Computed values

formula	system	theory	remark	result
O vacancy with added H near the interface of HfO2/SiO2 on Si0.75Ge0.25(001) strained to Si	0.1 Å into the amorphous SiO2 from interface 1, the upper (001) face of Si0.75Ge0.25 against SiO2	HSE06	one site in one model; this method missed its lab check	isotropic Si-29 hyperfine coupling of the atom with the most spin (charge state 0) -407.4 MHz
V_Si near the interface of a pseudomorphic Si0.75Ge0.25 epilayer on Si(001)	0.7 Å into the Si0.75Ge0.25 from interface 1, at a site bonded to 1 Ge + 3 Si	HSE06	one site in one model; this method missed its lab check	isotropic Si-29 hyperfine coupling of the atom with the most spin (charge state +1) -265.0 MHz
V_N near the Si3N4/Si(001) interface	0.2 Å into the amorphous Si3N4 from interface 2, at a site bonded to 3 Si	HSE06	one site in one model; this method missed its lab check	isotropic Si-29 hyperfine coupling of the atom with the most spin (charge state +2) -331.1 MHz
an O vacancy near the interface of amorphous Al2O3 on amorphous SiO2	1.7 Å into the amorphous SiO2 from interface 1, at a site bonded to 2 Si	HSE06	one site in one model; this method missed its lab check	isotropic Si-29 hyperfine coupling of the atom with the most spin (charge state +1) -1352.4 MHz
V_Ge near the SiO2/Si0.75Ge0.25(001) interface with Si0.75Ge0.25 coherently strained to Si	6.3 Å into the Si0.75Ge0.25 from interface 1, at a site bonded to 1 Ge + 3 Si	HSE06	one site in one model; this method missed its lab check	isotropic Si-29 hyperfine coupling of the atom with the most spin (charge state -1) -292.7 MHz
a C vacancy near the interface of SiO2 on 4H-SiC(11-20)	3.8 Å into the 4H-SiC from interface 2, at a site bonded to 4 Si	HSE06	one site in one model; this method missed its lab check	isotropic Si-29 hyperfine coupling of the atom with the most spin (charge state -1) -368.7 MHz
interstitial H near the interface of Al2O3 on Si(001)	0.2 Å into the Si from interface 2, the lower (001) face of Si against Al2O3, bonded to 1 O at charge +1, bonded to 1 Si at charge -1	HSE06	one site in one model; this method missed its lab check	isotropic Si-29 hyperfine coupling of the atom with the most spin (charge state 0) -188.8 MHz
Si monovacancy near the interface between Si4O5N2 and Si(001)	0.6 Å into the Si from interface 2, at a site bonded to 2 O + 2 Si	HSE06	one site in one model; the carrier is trapped on other atoms nearby; a charge may be bound only by the small cell; this method missed its lab check	isotropic Si-29 hyperfine coupling of the atom with the most spin (charge state +1) -240.8 MHz
an O vacancy near the interface of Hf0.5Zr0.5O2/SiO2 on Si(001)	2.6 Å into the amorphous SiO2 from interface 3, the second interface of SiO2 with Hf0.5Zr0.5O2, at a site bonded to 1 Hf + 1 Si	HSE06	one site in one model; this method missed its lab check	isotropic Si-29 hyperfine coupling of the atom with the most spin (charge state +1) -665.7 MHz
V_O near the interface of SiO2 and Si3N4, with SiO2 on top	0.2 Å into the amorphous SiO2 from interface 2, at a site bonded to 2 Si	HSE06	one site in one model; the defect moves or rebonds away from this site; this method missed its lab check	isotropic Si-29 hyperfine coupling of the atom with the most spin (charge state +1) -1336.8 MHz
Si dangling bond (backed by two Si and one O) with B in place of the Si near the interface of HfO2/SiO2 on Si(001)	0.6 Å into the Si from interface 1, the upper (001) face of Si against SiO2	HSE06	one site in one model; its depth differs with its charge; this method missed its lab check	isotropic Si-29 hyperfine coupling of the atom with the most spin (charge state +1) -214.5 MHz
an O vacancy near the interface of SiO2 on Si(111)	3.8 Å into the amorphous SiO2 from interface 2, at a site bonded to 2 Si	HSE06	one site in one model; this method missed its lab check	isotropic Si-29 hyperfine coupling of the atom with the most spin (charge state +1) -1207.1 MHz
O vacancy near the interface of SiO2 on polar GaN surfaces	2.7 Å into the amorphous SiO2 from interface 2, the N face, (000-1), of GaN against SiO2, at a site bonded to 2 Si	HSE06	one site in one model; this method missed its lab check	isotropic Si-29 hyperfine coupling of the atom with the most spin (charge state +1) -1180.6 MHz
N vacancy near the interface of Si3N4 on polar GaN surfaces	5.1 Å into the amorphous Si3N4 from interface 1, the Ga face, (0001), of GaN against Si3N4, at a site bonded to 3 Si	HSE06	one site in one model; this method missed its lab check	isotropic Si-29 hyperfine coupling of the atom with the most spin (charge state 0) -589.8 MHz
Si monovacancy near the interface between HfO2 and Si(001)	0.3 Å into the Si from interface 1, the upper (001) face of Si against HfO2, at a site bonded to 2 O + 2 Si	HSE06	one site in one model; this method missed its lab check	isotropic Si-29 hyperfine coupling of the atom with the most spin (charge state -3) -456.4 MHz
O-deficient site (V_O) with 2 F added, close to the monoclinic HfO2(001)/a-SiO2 interface	0.2 Å into the monoclinic HfO2 from interface 1	HSE06	one site in one model; this method missed its lab check	isotropic Si-29 hyperfine coupling of the atom with the most spin (charge state -1) -1285.8 MHz
V_O near the Si2N2O/Si(001) interface	2.8 Å into the amorphous Si2N2O from interface 2, at a site bonded to 2 Si	HSE06	one site in one model; this method missed its lab check	isotropic Si-29 hyperfine coupling of the atom with the most spin (charge state +1) -842.4 MHz
Si dangling bond back-bonded to two Si and one O near the interface of the Al2O3/SiO2/Si(001) stack	0.5 Å into the Si from interface 4, the lower (001) face of Si against SiO2	HSE06	one site in one model; this method missed its lab check	isotropic Si-29 hyperfine coupling of the atom with the most spin (charge state 0) -512.4 MHz
a Si dangling bond (backed by three Si) near the interface of ZrO2/SiO2 on Si(001)	0.6 Å into the Si from interface 1, the upper (001) face of Si against SiO2	HSE06	one site in one model; this method missed its lab check	isotropic Si-29 hyperfine coupling of the atom with the most spin (charge state 0) -261.8 MHz
V_O defect in the interface region of a-SiO2 on a-InGaZnO4, interface model 2	1.8 Å into the amorphous SiO2 from interface 2, at a site bonded to 1 In + 1 Si	HSE06	one site in one model; this method missed its lab check	isotropic Si-29 hyperfine coupling of the atom with the most spin (charge state +1) -1163.5 MHz
N vacancy near the interface of Si3N4 on polar Al0.25Ga0.75N surfaces	5.3 Å into the amorphous Si3N4 from interface 2, the N face, (000-1), of Al0.25Ga0.75N against Si3N4, at a site bonded to 3 Si	HSE06	one site in one model; this method missed its lab check	isotropic Si-29 hyperfine coupling of the atom with the most spin (charge state 0) -627.5 MHz